Simulation summary

## Tl2HgCdInTa3O14 (C2/c)
r2SCAN+rVV10 results
bulk elastic modulus: 162 GPa

## Fe$_2$Pd$_5$Au$_2$ intermetallic (C2/m, monoclinic)
r2SCAN meta-GGA results
calculated E$_{gap}$: 0.00 eV

## CsTlTe (P21/m)
r2SCAN meta-GGA results
cell volume per atom: 44.8 Å³ per atom

## MgO$_5$Si$_2$ (Pbam, orthorhombic)
HSE06 hybrid DFT results
calculated E$_g$^dir: 6.95 eV

## tantalum indium boride Ta$_4$InB$_4$ (Cmcm, orthorhombic)
r2SCAN meta-GGA results
net spin moment: 0.00 μ_B/atom

## ScGe2 (Cmcm)
DFT-LDA results
cell volume per atom: 17.2 Å³ per atom

## alpha-P$_4$S$_7$
r2SCAN+rVV10 results
net spin moment: 0.00 μ_B/atom

## Th$_4$PdAu intermetallic (I422, tetragonal)
r2SCAN meta-GGA results
net spin moment: 0.00 μ_B/atom

## Ca3SnTe4 (Pm-3m)
r2SCAN meta-GGA results
cell volume per atom: 32.3 Å³ per atom

## lead gadolinium oxide PbGd$_{15}$O$_{24}$ (R$\bar{3}$, rhombohedral)
r2SCAN, averaged at 300 K, over all directions results
⟨m$_h$*⟩: 11.75 m0

## Ba$_2$HgNa$_2$Po$_2$Te (R$\bar{3}$m, rhombohedral)
G0W0 with spin-orbit coupling results
calculated E$_{gap}$: 1.80 eV

## Ir5Au2Ga5 (P4mm)
r2SCAN meta-GGA results
cell volume per atom: 14.6 Å³ per atom